First-principles data

Within GLLB-SC, Cs2TeSeS (space group Cc) is found to have a calculated bandgap E_g from the GLLB-SC potential of 2.05 eV.